Relaxed structures from a DFT study of Rh(MeCp)(chd) adsorbed on Rh(211) precovered with 1.7 (MeCp) per nm²

They can include metastable forms and reference structures, such as a clean host or a free molecule. Learned potentials proposed many of the starting structures, and made any amorphous part.

A slab (C30H36Rh121), relaxed in rev-vdW-DF2 with the first 60 atoms held:
187
Lattice="13.4753 0 0 -2.6951 13.2031 0 0 0 27.5" pbc="T T F"
Rh 6.738 0 6
Rh -0.27 1.32 6
Rh 6.199 2.641 6
Rh -0.808 3.961 6
Rh 5.66 5.281 6
Rh -1.347 6.601 6
Rh 5.121 7.922 6
Rh -1.887 9.242 6
Rh 4.582 10.562 6
Rh -2.426 11.883 6
Rh 2.156 0.44 6.778
Rh 8.624 1.76 6.778
Rh 1.617 3.081 6.778
Rh 8.085 4.401 6.778
Rh 1.078 5.721 6.778
Rh 7.546 7.042 6.778
Rh 0.539 8.362 6.778
Rh 7.007 9.682 6.778
Rh 0 11.002 6.778
Rh 6.468 12.323 6.778
Rh 11.05 0.88 7.556
Rh 4.043 2.2 7.556
Rh 10.511 3.521 7.556
Rh 3.504 4.841 7.556
Rh 9.972 6.161 7.556
Rh 2.965 7.482 7.556
Rh 9.433 8.802 7.556
Rh 2.426 10.122 7.556
Rh 8.894 11.443 7.556
Rh 1.887 12.763 7.556
Rh 0 0 8.334
Rh 6.468 1.32 8.334
Rh -0.539 2.641 8.334
Rh 5.929 3.961 8.334
Rh -1.078 5.281 8.334
Rh 5.39 6.601 8.334
Rh -1.617 7.922 8.334
Rh 4.851 9.242 8.334
Rh -2.156 10.562 8.334
Rh 4.312 11.883 8.334
Rh 8.894 0.44 9.112
Rh 1.887 1.76 9.112
Rh 8.355 3.081 9.112
Rh 1.347 4.401 9.112
Rh 7.816 5.721 9.112
Rh 0.808 7.042 9.112
Rh 7.277 8.362 9.112
Rh 0.27 9.682 9.112
Rh 6.738 11.002 9.112
Rh -0.269 12.323 9.112
Rh 4.312 0.88 9.89
Rh 10.78 2.2 9.89
Rh 3.773 3.521 9.89
Rh 10.241 4.841 9.89
Rh 3.234 6.161 9.89
Rh 9.702 7.482 9.89
Rh 2.695 8.802 9.89
Rh 9.163 10.122 9.89
Rh 2.156 11.443 9.89
Rh 8.624 12.763 9.89
Rh 6.191 2.642 10.645
Rh 11.031 11.872 10.644
Rh 6.721 0.001 10.654
Rh 13.183 1.329 10.666
Rh 12.66 3.961 10.664
Rh 5.654 5.284 10.654
Rh 12.113 6.595 10.675
Rh 5.105 7.919 10.663
Rh 11.578 9.234 10.653
Rh 4.568 10.557 10.66
Rh 2.12 0.438 11.395
Rh 8.598 1.773 11.424
Rh 8.077 4.386 11.432
Rh 1.062 5.713 11.436
Rh 7.533 7.045 11.422
Rh 0.528 8.361 11.416
Rh 6.995 9.662 11.414
Rh -0.01 10.984 11.402
Rh 6.451 12.322 11.396
Rh 1.585 3.105 11.456
Rh 11.04 0.9 12.191
Rh 4.012 2.212 12.183
Rh 10.519 3.509 12.205
Rh 3.502 4.861 12.185
Rh 9.982 6.155 12.223
Rh 2.967 7.48 12.226
Rh 9.437 8.79 12.188
Rh 2.431 10.117 12.19
Rh 8.9 11.428 12.19
Rh 1.895 12.753 12.181
Rh 6.447 1.321 13.01
Rh 5.907 3.965 12.982
Rh 12.391 5.268 13.022
Rh 5.392 6.61 13.026
Rh -1.62 7.936 13.031
Rh 4.843 9.237 13.03
Rh -2.151 10.56 13.011
Rh 4.314 11.875 13.017
Rh 10.774 13.179 12.991
Rh 12.933 2.648 13.116
Rh 8.868 0.41 13.67
Rh 1.841 1.734 13.728
Rh 7.785 5.713 13.663
Rh 0.773 7.05 13.668
Rh 6.709 11.017 13.674
Rh -0.286 12.342 13.656
Rh 0.194 9.72 13.838
Rh 8.26 3.055 13.894
Rh 7.21 8.374 13.864
Rh 1.297 4.413 13.973
Rh 4.26 0.88 14.388
Rh 3.768 3.498 14.415
Rh 8.561 12.732 14.395
Rh 10.762 2.15 14.535
Rh 10.181 4.809 14.466
Rh 3.226 6.194 14.476
Rh 9.631 7.461 14.465
Rh 2.6 8.814 14.477
Rh 9.12 10.126 14.454
Rh 2.111 11.475 14.451
Rh 13.184 1.125 15.431
C 8.191 2.186 15.929
H 6.573 5.221 15.947
H -1.806 11.878 15.898
H 7.353 1.49 16.024
C 8.045 3.611 16.015
H -0.53 6.583 16.02
C 7.383 8.489 16.038
C 0.322 9.954 15.991
C 1.492 3.798 16.082
C 1.151 5.182 16.146
H 5.913 3.597 16.16
C 1.285 8.875 16.241
H 2.448 0.651 16.324
C 9.568 1.828 16.288
H 0.755 3.008 16.255
C 2.941 3.624 16.318
C 9.381 4.188 16.325
H -0.973 4.903 16.294
H 5.511 7.399 16.273
C 8.422 7.454 16.262
H 5.365 9.16 16.343
H -0.725 9.832 16.294
C 8.09 9.778 16.285
C 1.062 11.204 16.292
C 6.757 4.249 16.435
C 2.41 5.921 16.4
C 10.288 3.055 16.522
C 3.482 4.963 16.479
C -0.217 5.663 16.543
H 0.943 7.885 16.513
C 9.685 8.073 16.548
C 9.48 9.52 16.547
C -2.088 12.739 16.512
H 8.143 6.452 16.573
C 6.006 8.315 16.632
C 2.569 9.433 16.557
H 7.536 10.657 16.626
C 2.437 10.894 16.576
H 0.571 12.109 16.643
H 9.794 0.85 16.715
C 1.466 0.621 16.812
H 4.432 11.684 16.806
H 9.271 12.152 16.782
H 3.35 2.768 16.861
H 4.443 5.179 16.939
H 9.47 5.058 16.985
H 2.444 6.844 16.976
H 10.538 7.591 17.031
H 10.181 10.207 17.022
C 10.036 12.907 16.979
H 11.208 3.15 17.093
H 3.37 8.914 17.086
H 3.135 12.848 17.16
C 3.43 11.792 17.252
H 6.756 4.401 17.532
C 12.416 0.952 17.565
H -0.244 5.857 17.634
H 6.069 8.278 17.739
H 11.363 1.145 17.763
C 1.345 1.292 18.164
H 2.012 2.159 18.246
H -0.242 2.783 18.326
H 3.51 11.544 18.327
C -0.104 1.696 18.457
H 1.695 0.565 18.921
H 13.112 1.491 19.513

A slab (C30H36Rh121), relaxed in rev-vdW-DF2 with the first 60 atoms held:
187
Lattice="13.4753 0 0 -2.6951 13.2031 0 0 0 27.5" pbc="T T F"
Rh 6.738 0 6
Rh -0.27 1.32 6
Rh 6.199 2.641 6
Rh -0.808 3.961 6
Rh 5.66 5.281 6
Rh -1.347 6.601 6
Rh 5.121 7.922 6
Rh -1.887 9.242 6
Rh 4.582 10.562 6
Rh -2.426 11.883 6
Rh 2.156 0.44 6.778
Rh 8.624 1.76 6.778
Rh 1.617 3.081 6.778
Rh 8.085 4.401 6.778
Rh 1.078 5.721 6.778
Rh 7.546 7.042 6.778
Rh 0.539 8.362 6.778
Rh 7.007 9.682 6.778
Rh 0 11.002 6.778
Rh 6.468 12.323 6.778
Rh 11.05 0.88 7.556
Rh 4.043 2.2 7.556
Rh 10.511 3.521 7.556
Rh 3.504 4.841 7.556
Rh 9.972 6.161 7.556
Rh 2.965 7.482 7.556
Rh 9.433 8.802 7.556
Rh 2.426 10.122 7.556
Rh 8.894 11.443 7.556
Rh 1.887 12.763 7.556
Rh 0 0 8.334
Rh 6.468 1.32 8.334
Rh -0.539 2.641 8.334
Rh 5.929 3.961 8.334
Rh -1.078 5.281 8.334
Rh 5.39 6.601 8.334
Rh -1.617 7.922 8.334
Rh 4.851 9.242 8.334
Rh -2.156 10.562 8.334
Rh 4.312 11.883 8.334
Rh 8.894 0.44 9.112
Rh 1.887 1.76 9.112
Rh 8.355 3.081 9.112
Rh 1.347 4.401 9.112
Rh 7.816 5.721 9.112
Rh 0.808 7.042 9.112
Rh 7.277 8.362 9.112
Rh 0.27 9.682 9.112
Rh 6.738 11.002 9.112
Rh -0.269 12.323 9.112
Rh 4.312 0.88 9.89
Rh 10.78 2.2 9.89
Rh 3.773 3.521 9.89
Rh 10.241 4.841 9.89
Rh 3.234 6.161 9.89
Rh 9.702 7.482 9.89
Rh 2.695 8.802 9.89
Rh 9.163 10.122 9.89
Rh 2.156 11.443 9.89
Rh 8.624 12.763 9.89
Rh 13.191 1.324 10.661
Rh 6.18 2.636 10.659
Rh 12.653 3.959 10.659
Rh 5.645 5.28 10.661
Rh 12.111 6.595 10.662
Rh 5.105 7.914 10.655
Rh 11.58 9.237 10.651
Rh 4.565 10.558 10.657
Rh 11.028 11.885 10.651
Rh 4.024 13.199 10.656
Rh 2.141 0.438 11.394
Rh 8.605 1.74 11.413
Rh 1.6 3.092 11.414
Rh 8.068 4.394 11.391
Rh 1.055 5.715 11.428
Rh 7.528 7.061 11.418
Rh 0.524 8.35 11.413
Rh 6.992 9.672 11.418
Rh -0.021 11.001 11.395
Rh 6.451 12.322 11.422
Rh 11.06 0.877 12.19
Rh 4.042 2.215 12.204
Rh 10.519 3.514 12.194
Rh 3.499 4.845 12.191
Rh 9.973 6.184 12.197
Rh 2.965 7.481 12.227
Rh 9.432 8.8 12.182
Rh 2.432 10.122 12.207
Rh 8.897 11.451 12.206
Rh 1.887 12.746 12.216
Rh 13.467 0.007 13.027
Rh 6.464 1.324 13.036
Rh -0.531 2.643 13.03
Rh 5.917 3.959 13.027
Rh 12.39 5.279 13.037
Rh 5.389 6.596 13.016
Rh 11.843 7.931 13.031
Rh 4.847 9.232 12.991
Rh 11.311 10.575 12.994
Rh 4.311 11.891 12.99
Rh 1.867 1.729 13.67
Rh 8.324 3.093 13.672
Rh 7.787 5.681 13.655
Rh 0.772 7.061 13.697
Rh 0.224 9.698 13.682
Rh 6.728 10.996 13.658
Rh -0.289 12.317 13.688
Rh 8.845 0.442 13.829
Rh 1.294 4.39 13.839
Rh 7.216 8.338 13.877
Rh 4.253 0.858 14.413
Rh 10.189 4.828 14.4
Rh 9.178 10.086 14.438
Rh 10.72 2.218 14.469
Rh 3.704 3.481 14.491
Rh 3.183 6.159 14.463
Rh 9.622 7.408 14.52
Rh 2.636 8.831 14.484
Rh 8.573 12.757 14.474
Rh 2.139 11.484 14.619
H -1.998 10.125 15.498
H 4.745 11.489 15.494
C 7.082 7.685 15.946
C 3.849 11.017 15.907
C 9 0.519 15.985
C 1.472 4.449 16
C 7.205 9.114 16.015
H 6.147 7.13 16.059
H -1.219 7.77 16.135
H 4.641 8.914 16.078
C 3.759 9.555 16.12
H 6.373 9.801 16.154
H 7.975 0.311 16.299
H 1.383 1.598 16.284
C 9.589 1.846 16.268
C 2.522 3.443 16.317
H 0.431 4.264 16.29
C 2.082 5.769 16.268
C 8.39 7.097 16.325
Rh 0.739 9.803 16.269
C 7.382 12.746 16.271
H 5.87 0.615 16.431
C 8.587 9.465 16.37
C -1.397 9.952 16.401
H 7.877 4.999 16.477
H 1.494 6.649 16.53
C 11.286 0.26 16.565
C 10.983 1.698 16.591
H 8.98 2.703 16.562
C 3.749 4.151 16.581
C 3.475 5.587 16.565
C 9.289 8.19 16.564
H 7.167 11.732 16.604
C 2.893 11.678 16.75
C -0.981 8.628 16.774
H -1.003 12.026 16.797
H 3.034 1.427 16.921
C 2.163 2.099 16.886
C 8.467 5.761 17.013
H 4.123 6.322 17.047
H 8.813 10.334 16.998
H 12.879 2.558 17.126
H 4.623 3.716 17.072
H 11.526 3.716 17.135
H 9.507 5.403 17.087
H 9.475 13.045 17.052
H 10.193 8.102 17.164
C 2.758 9.365 17.169
C -0.883 11.01 17.193
C 2.923 13.101 17.232
C 11.813 2.678 17.362
H 4.637 0.179 17.645
C 2.244 10.645 17.56
H 2.701 8.46 17.773
H 1.776 2.218 17.918
C -0.134 8.56 17.906
H 6.361 0.015 18.044
H 8.064 5.843 18.041
H 0.353 7.601 18.113
H 11.691 2.514 18.449
H 1.806 10.872 18.531
C -0.811 10.867 18.695
C -0.347 9.454 19.106
H -1.812 11.084 19.114
H -0.146 11.639 19.116
H 0.584 9.503 19.695
H -1.089 8.979 19.775

A slab (C30H36Rh121), relaxed in rev-vdW-DF2 with the first 60 atoms held:
187
Lattice="13.4753 0 0 -2.6951 13.2031 0 0 0 27.5" pbc="T T F"
Rh 6.738 0 6
Rh -0.27 1.32 6
Rh 6.199 2.641 6
Rh -0.808 3.961 6
Rh 5.66 5.281 6
Rh -1.347 6.601 6
Rh 5.121 7.922 6
Rh -1.887 9.242 6
Rh 4.582 10.562 6
Rh -2.426 11.883 6
Rh 2.156 0.44 6.778
Rh 8.624 1.76 6.778
Rh 1.617 3.081 6.778
Rh 8.085 4.401 6.778
Rh 1.078 5.721 6.778
Rh 7.546 7.042 6.778
Rh 0.539 8.362 6.778
Rh 7.007 9.682 6.778
Rh 0 11.002 6.778
Rh 6.468 12.323 6.778
Rh 11.05 0.88 7.556
Rh 4.043 2.2 7.556
Rh 10.511 3.521 7.556
Rh 3.504 4.841 7.556
Rh 9.972 6.161 7.556
Rh 2.965 7.482 7.556
Rh 9.433 8.802 7.556
Rh 2.426 10.122 7.556
Rh 8.894 11.443 7.556
Rh 1.887 12.763 7.556
Rh 0 0 8.334
Rh 6.468 1.32 8.334
Rh -0.539 2.641 8.334
Rh 5.929 3.961 8.334
Rh -1.078 5.281 8.334
Rh 5.39 6.601 8.334
Rh -1.617 7.922 8.334
Rh 4.851 9.242 8.334
Rh -2.156 10.562 8.334
Rh 4.312 11.883 8.334
Rh 8.894 0.44 9.112
Rh 1.887 1.76 9.112
Rh 8.355 3.081 9.112
Rh 1.347 4.401 9.112
Rh 7.816 5.721 9.112
Rh 0.808 7.042 9.112
Rh 7.277 8.362 9.112
Rh 0.27 9.682 9.112
Rh 6.738 11.002 9.112
Rh -0.269 12.323 9.112
Rh 4.312 0.88 9.89
Rh 10.78 2.2 9.89
Rh 3.773 3.521 9.89
Rh 10.241 4.841 9.89
Rh 3.234 6.161 9.89
Rh 9.702 7.482 9.89
Rh 2.695 8.802 9.89
Rh 9.163 10.122 9.89
Rh 2.156 11.443 9.89
Rh 8.624 12.763 9.89
Rh 11.031 11.884 10.645
Rh 13.187 1.325 10.658
Rh 6.179 2.644 10.661
Rh 12.653 3.962 10.661
Rh 5.648 5.279 10.662
Rh 12.12 6.593 10.654
Rh 5.109 7.914 10.665
Rh 11.573 9.238 10.653
Rh 4.567 10.556 10.652
Rh 4.019 13.198 10.659
Rh 2.139 0.44 11.39
Rh 8.595 1.755 11.399
Rh 1.59 3.092 11.421
Rh 8.066 4.42 11.422
Rh 1.065 5.717 11.428
Rh 7.535 7.029 11.427
Rh 0.522 8.349 11.412
Rh 6.997 9.681 11.418
Rh -0.014 10.998 11.39
Rh 6.447 12.303 11.416
Rh 11.057 0.873 12.19
Rh 4.04 2.214 12.204
Rh 10.509 3.546 12.195
Rh 3.501 4.842 12.192
Rh 9.975 6.164 12.183
Rh 2.977 7.478 12.229
Rh 9.435 8.805 12.212
Rh 2.433 10.114 12.2
Rh 8.898 11.44 12.183
Rh 1.881 12.746 12.214
Rh 13.464 0.002 13.014
Rh 6.451 1.32 13.031
Rh 12.93 2.65 13.037
Rh 5.92 3.963 13.025
Rh 12.389 5.286 13.04
Rh 5.397 6.592 13.026
Rh 11.855 7.923 13.006
Rh 4.873 9.25 12.999
Rh -2.158 10.579 13
Rh 4.3 11.88 13.002
Rh 8.865 0.457 13.674
Rh 1.859 1.727 13.669
Rh 8.326 3.045 13.664
Rh 0.783 7.068 13.701
Rh 7.261 8.358 13.672
Rh 0.222 9.685 13.689
Rh -0.312 12.322 13.681
Rh 1.289 4.4 13.836
Rh 6.701 11.005 13.845
Rh 7.763 5.695 13.905
Rh 4.248 0.852 14.41
Rh 10.728 2.188 14.395
Rh 9.714 7.457 14.436
Rh 3.691 3.475 14.493
Rh 10.194 4.781 14.501
Rh 3.191 6.152 14.466
Rh 2.693 8.831 14.466
Rh 9.123 10.122 14.465
Rh 8.572 12.783 14.46
Rh 2.045 11.442 14.6
H -1.924 9.542 15.446
H 4.541 11.785 15.477
H 4.785 9.17 15.937
C 3.739 11.167 15.884
C 1.448 4.469 15.996
C 7.734 4.964 15.99
C 7.709 6.396 16.035
C 3.828 9.694 16.038
C 6.898 11.096 16.007
H 6.856 4.326 16.112
H 1.261 1.657 16.209
H 6.803 6.987 16.181
C 2.472 3.437 16.307
H 0.404 4.295 16.289
C 9.101 4.507 16.348
C 2.094 5.771 16.273
H -0.935 7.341 16.283
Rh 0.81 9.593 16.286
C 7.97 10.12 16.279
C 7.493 12.425 16.281
C 9.068 6.885 16.353
C -1.322 9.506 16.361
H 5.906 10.877 16.399
H 5.675 0.62 16.516
C 9.902 5.692 16.528
H 1.535 6.668 16.535
H 9.586 0.079 16.589
H 8.807 2.377 16.571
C 3.716 4.106 16.587
C 3.481 5.55 16.568
H 7.742 9.109 16.611
C 9.178 10.83 16.564
H -1.113 11.634 16.574
C 8.89 12.27 16.582
C 2.048 2.102 16.844
C 2.756 11.681 16.785
H 2.883 1.389 16.893
C -0.795 8.266 16.853
H 4.156 6.269 17.038
H 9.23 7.768 16.979
H -2.673 13.175 16.985
H 12.123 1.087 17.119
C 9.317 3.212 17.082
H 4.565 3.645 17.098
H 10.849 5.71 17.07
C 2.885 9.354 17.104
H 10.051 10.408 17.058
C -0.914 10.675 17.068
H 10.388 2.968 17.165
C 12.45 0.054 17.306
C 2.7 13.089 17.295
C 2.243 10.558 17.565
H 4.392 0.137 17.671
H 2.954 8.433 17.683
H 1.628 2.223 17.862
C 0.031 8.386 17.999
H 6.102 0.008 18.14
H 8.907 3.28 18.109
H 0.615 7.508 18.297
H 9.721 13.072 18.397
C -0.865 10.681 18.577
H 1.823 10.696 18.561
H -0.24 11.52 18.924
H -1.879 10.889 18.969
C -0.335 9.337 19.119
H -1.093 8.849 19.759
H 0.539 9.493 19.771

A slab (C30H36Rh121), relaxed in rev-vdW-DF2 with the first 60 atoms held:
187
Lattice="13.4753 0 0 -2.6951 13.2031 0 0 0 27.5" pbc="T T F"
Rh 6.738 0 6
Rh -0.27 1.32 6
Rh 6.199 2.641 6
Rh -0.808 3.961 6
Rh 5.66 5.281 6
Rh -1.347 6.601 6
Rh 5.121 7.922 6
Rh -1.887 9.242 6
Rh 4.582 10.562 6
Rh -2.426 11.883 6
Rh 2.156 0.44 6.778
Rh 8.624 1.76 6.778
Rh 1.617 3.081 6.778
Rh 8.085 4.401 6.778
Rh 1.078 5.721 6.778
Rh 7.546 7.042 6.778
Rh 0.539 8.362 6.778
Rh 7.007 9.682 6.778
Rh 0 11.002 6.778
Rh 6.468 12.323 6.778
Rh 11.05 0.88 7.556
Rh 4.043 2.2 7.556
Rh 10.511 3.521 7.556
Rh 3.504 4.841 7.556
Rh 9.972 6.161 7.556
Rh 2.965 7.482 7.556
Rh 9.433 8.802 7.556
Rh 2.426 10.122 7.556
Rh 8.894 11.443 7.556
Rh 1.887 12.763 7.556
Rh 0 0 8.334
Rh 6.468 1.32 8.334
Rh -0.539 2.641 8.334
Rh 5.929 3.961 8.334
Rh -1.078 5.281 8.334
Rh 5.39 6.601 8.334
Rh -1.617 7.922 8.334
Rh 4.851 9.242 8.334
Rh -2.156 10.562 8.334
Rh 4.312 11.883 8.334
Rh 8.894 0.44 9.112
Rh 1.887 1.76 9.112
Rh 8.355 3.081 9.112
Rh 1.347 4.401 9.112
Rh 7.816 5.721 9.112
Rh 0.808 7.042 9.112
Rh 7.277 8.362 9.112
Rh 0.27 9.682 9.112
Rh 6.738 11.002 9.112
Rh -0.269 12.323 9.112
Rh 4.312 0.88 9.89
Rh 10.78 2.2 9.89
Rh 3.773 3.521 9.89
Rh 10.241 4.841 9.89
Rh 3.234 6.161 9.89
Rh 9.702 7.482 9.89
Rh 2.695 8.802 9.89
Rh 9.163 10.122 9.89
Rh 2.156 11.443 9.89
Rh 8.624 12.763 9.89
Rh 4.56 10.557 10.642
Rh 11.027 11.879 10.642
Rh 6.711 0.003 10.652
Rh 13.184 1.324 10.658
Rh 6.178 2.647 10.664
Rh 12.651 3.962 10.661
Rh 5.648 5.277 10.664
Rh 12.118 6.593 10.656
Rh 5.101 7.907 10.663
Rh 11.572 9.233 10.651
Rh 2.137 0.437 11.404
Rh 8.601 1.767 11.4
Rh 1.597 3.09 11.419
Rh 8.071 4.412 11.436
Rh 1.066 5.717 11.426
Rh 7.536 7.019 11.413
Rh 0.525 8.344 11.402
Rh 6.985 9.671 11.39
Rh -0.025 11.001 11.392
Rh 6.445 12.327 11.383
Rh 11.053 0.886 12.203
Rh 4.045 2.217 12.209
Rh 10.517 3.517 12.236
Rh 3.505 4.848 12.199
Rh 9.98 6.159 12.188
Rh 2.964 7.489 12.247
Rh 9.438 8.78 12.193
Rh 2.429 10.123 12.2
Rh 8.896 11.446 12.188
Rh 1.884 12.751 12.212
Rh 6.464 1.332 13.041
Rh -0.534 2.646 13.011
Rh 5.925 3.968 13.029
Rh -1.078 5.279 13.03
Rh 5.391 6.601 13.024
Rh 11.854 7.916 13.025
Rh 4.846 9.251 12.992
Rh 11.313 10.565 13.004
Rh 4.317 11.884 12.979
Rh -2.696 13.2 12.995
Rh 8.854 0.427 13.67
Rh 1.874 1.724 13.681
Rh 8.363 3.046 13.688
Rh 0.775 7.066 13.694
Rh 7.237 8.39 13.659
Rh 0.23 9.687 13.653
Rh 6.73 11.01 13.673
Rh -0.281 12.307 13.696
Rh 1.297 4.387 13.819
Rh 7.76 5.729 13.882
Rh 4.253 0.861 14.415
Rh 9.099 10.12 14.394
Rh 3.705 3.487 14.506
Rh 10.228 4.847 14.454
Rh 3.167 6.157 14.479
Rh 9.644 7.517 14.49
Rh 2.659 8.849 14.517
Rh 8.595 12.738 14.473
Rh 10.732 2.16 14.558
Rh 2.175 11.508 14.594
H -2.008 10.722 15.596
H 4.755 11.703 15.584
H -1.596 8.238 15.944
H 4.868 9.089 15.926
C 3.89 11.117 15.912
C 1.383 4.409 15.965
C 7.878 5.106 15.986
C 7.429 6.466 15.961
C 3.929 9.643 16.022
H 7.228 4.24 16.105
H 6.385 6.773 16.067
H 0.033 1.748 16.179
H 0.341 4.204 16.241
C 1.972 5.739 16.24
Rh 0.638 9.927 16.199
C 12.495 1.374 16.315
C 2.456 3.435 16.279
C 9.316 5.09 16.329
C 8.563 7.347 16.342
C 9.446 13.18 16.387
C 9.708 6.486 16.52
H 1.366 6.613 16.48
C -1.426 10.369 16.459
C 8.011 13.118 16.519
H 5.846 0.546 16.588
H 8.078 0.971 16.611
C 10.197 1.3 16.601
C 11.346 2.177 16.598
H 2.25 2.408 16.588
C 3.66 4.139 16.631
C 3.356 5.575 16.582
H 7.667 9.312 16.564
H 10.159 12.39 16.62
C -1.212 8.964 16.669
C 2.854 11.62 16.766
H 7.445 12.275 16.92
H 11.391 3.206 16.953
H 9.721 4.311 16.977
C 2.885 9.276 16.962
C 8.829 1.569 17.15
H 8.536 2.621 17.066
H 3.978 6.311 17.097
H 10.599 6.773 17.079
C 8.347 8.627 17.106
H -0.67 12.291 17.074
H 5.035 2.57 17.211
H 9.298 9.152 17.281
C -0.715 11.229 17.344
C 2.752 13.014 17.306
H 5.668 4.224 17.412
H 4.4 0.076 17.525
C 4.768 3.598 17.486
H 2.829 8.314 17.467
C 2.257 10.477 17.462
C -0.339 8.634 17.738
H 0.004 7.595 17.804
H 7.891 8.415 18.093
H 8.784 1.284 18.218
H 3.325 13.11 18.249
H 4.457 3.599 18.548
H 1.882 10.568 18.482
C -0.645 10.899 18.818
C -0.376 9.396 19.043
H -1.601 11.198 19.288
H 0.127 11.514 19.306
H 0.575 9.245 19.58
H -1.152 8.953 19.694
